Compound	Space group	Case	Functional	Remark	Result
InSbSe	Pm	-	r2SCAN	-	cell volume per atom 35 A^3/atom
Y2Si	Cmcm	-	PBEsol	-	mass per unit volume 4.58 g/cm³; DOS at E_F 0.51 per eV per atom
Ag16Ga15AlSe24S8	P1	(1-10) surface	r2SCAN	-	γ_surf 0.4 J/m²
Tb-Ir-Ga compound TbIrGa₃	Pm-3m	-	r2SCAN	-	mass per unit volume 10.70 g/cm³; energy relative to competing phases 38 meV per atom; DOS at E_F 0.39 per eV per atom
thallium scandium telluride TlScTe₂	R-3m	(0001)-oriented surface	r2SCAN	-	E_vac − E_VBM 3.6 eV
potassium gadolinium iodide K₃GdI₆	P2₁/c	-	r2SCAN+rVV10	-	modulus of rigidity (G) 5 GPa; Young's modulus 13 GPa
Hf-Ni-Al compound Hf₂NiAl₈	P4/mmm	-	r2SCAN	-	rms group velocity of electrons at the Fermi energy 6.02 10⁵ m/s; plasma frequency for light polarized along a 5.23 eV; b-axis plasma frequency 5.23 eV; plasma frequency ω_p along c 3.30 eV
indium telluride In₄Te₃	Pnnm	-	r2SCAN+rVV10	-	mass per unit volume 6.19 g/cm³; energy relative to competing phases -2 meV per atom; cohesive energy (E_coh) 2.94 eV atom⁻¹
hafnium cobalt silicide HfCo₃Si₂	C2/m	(100)-oriented surface	r2SCAN	on the second side of (100), O next to Hf, H to Co and Hf	r²SCAN barrier height ΔE‡ for dissociating adsorbed H₂O 0.40 eV; H₂O dissociation TS energy (r2SCAN) -0.65 eV
L21 Ru₂TiGe	-	-	r2SCAN+rVV10	-	cell volume per atom 14 A^3/atom
rubidium nickel sulfide RbNi₂S₂	I4/mmm	-	r2SCAN	-	elongation of the equilibrium crystal shape 1; flatness of the Wulff polyhedron 1.14; weighted surface energy of the Wulff shape 0.36 J/m²; formation energy of a 5 nm nanoparticle -0.679 eV atom⁻¹; sphericity of the Wulff shape 0.91; contribution of {001} to the surface area of the equilibrium crystal shape (ECS) 6.1 %
magnesium mercury telluride Mg₃HgTe₄	P-43m	germanium substitutional on tellurium	r2SCAN+rVV10, against HSE06's band edges	-	donor energy level below the bottom of the conduction band 1.10 eV; acceptor level above the VBM 1.17 eV; deepest defect energy level (above the VBM or below the CBM, whichever is closer) 0.88 eV; defect PL peak position 0.00 eV; classical capture barrier height in the configuration coordinate diagram 0.01 eV
hafnium zirconium nitride Hf₃Zr₆N	Cmc2₁	(201)-oriented surface	r2SCAN	-	γ_surf 2.1 J/m²
La₂Sb₃O₉H₃	Pnma	-	r2SCAN	-	enthalpy of formation -1.7 eV atom⁻¹
NdSb3Se6	P21/m	-	r2SCAN+rVV10	-	bulk modulus K 32 GPa
TiO(SO₄)	P2₁2₁2₁	-	HSE06	-	theoretical energy band gap 4.2 eV